baddeleyite-type hafnium(IV) oxide, pair made of a zirconium atom occupying a hafnium lattice site and a zirconium atom occupying a hafnium lattice site, net spin 0 μB at charge 0 and 1 μB at charge -1 / HISS (remark: the host also self-traps holes; such values missed their lab check) / vertical transition energy for radiative hole capture, initial charge state -1 5.23 eV
monoclinic gallium sesquioxide, iridium atom occupying a gallium lattice site, on the Ga site with 6 O neighbours at a mean 2.00 Å, net spin 1 μB at charge +1 and 0 μB at charge 0 / DD-r²SCAN (remark: such values missed their lab check) / Eem^vert (e⁻ capture, initial q = +1) 1.76 eV / E_opt (vertical), electron photoionization to the conduction band from charge 0 3.42 eV
quartz (silicon(IV) oxide) in P3₂21, pair made of a vacant oxygen site and a zirconium atom occupying a silicon lattice site, net spin 0 μB at charge +2 and 1 μB at charge +1, in a metastable form at charge +1 / HISS (remark: it has rearranged away from the named sites; one charge is never the lowest (negative U); an unsure charge correction; such values missed their lab check) / Eem^vert (e⁻ capture, initial q = +2) 1.75 eV / E_opt (vertical), electron photoionization to the conduction band from charge +1 5.07 eV / vertical transition energy for radiative hole capture, initial charge state +1 3.90 eV / vertical photoionization energy for hole emission from charge state +2 7.22 eV
ordered Hf₀.₅Zr₀.₅O₂ in Pc, nitrogen atom occupying an oxygen lattice site, on the O site with 2 Hf + 1 Zr neighbours at a mean 2.11 Å, net spin 1 μB at charge +2 and 0 μB at charge +1, in a metastable form at charge +1 / r²SCAN (remark: such energies were too low in their lab check) / Eem^vert (e⁻ capture, initial q = +2) 1.95 eV / E_opt (vertical), electron photoionization to the conduction band from charge +1 4.27 eV
monoclinic zirconium(IV) oxide in P2₁/c, carbon atom occupying an oxygen lattice site, on the O site with 3 Zr neighbours at a mean 2.09 Å, net spin 0 μB at charge +6 and 1 μB at charge +5 / HISS (remark: it has rearranged away from the named sites; one charge is never the lowest (negative U); an unsure charge correction; such values missed their lab check) / Eem^vert (e⁻ capture, initial q = +6) 0.91 eV / E_opt (vertical), electron photoionization to the conduction band from charge +5 4.93 eV
diamond cubic Si in Fd-3m, C on Si's site next to interstitial Co, net spin 2 μB at charge +1 and 1 μB at charge 0 / HSE (remark: the pair isn't bound at some charges; such energies were too low in their lab check) / Eem^vert (e⁻ capture, initial q = +1) 0.22 eV / E_opt (vertical), electron photoionization to the conduction band from charge 0 0.89 eV / vertical transition energy for radiative hole capture, initial charge state 0 0.25 eV / vertical photoionization energy for hole emission from charge state +1 0.92 eV
cubic diamond (carbon), substitutional chromium atom, net spin 2 μB at charge 0 and 1 μB at charge -1 / HSE (remark: such energies were too low in their lab check) / Eem^vert (e⁻ capture, initial q = 0) 1.17 eV / E_opt (vertical), electron photoionization to the conduction band from charge -1 1.22 eV / vertical transition energy for radiative hole capture, initial charge state -1 4.07 eV / vertical photoionization energy for hole emission from charge state 0 4.13 eV